At the HSE06 ΔSCF on r2SCAN+rVV10 geometries level, a surface O atom (bonded to H and Si, and to Hf of the adsorbate; 0.3 Å below the adsorbate-free surface's top heavy atom) beside the adsorbed product of the step (O)2HfCl2* + H2O → (O)2HfCl(OH)* + HCl (earlier: HfCl4 binds at O-H and loses Cl as HCl, then the grafted group loses Cl as HCl to another O-H) on amorphous SiO2 with 4.1 OH per nm² (coverage 0.69 per nm²) (remark: its lab check passed, but had no case like this; one small patch, and a learned potential made the glass; the surface is metastable, as it has a lower form; the product may have lower forms) shows a core-level O 1s binding energy (from the vacuum level of the adsorbate-free surface, calibrated to one measured line) of 539.85 eV and a core-level O 1s binding-energy shift (relative to the substrate's own line) of 1.68 eV.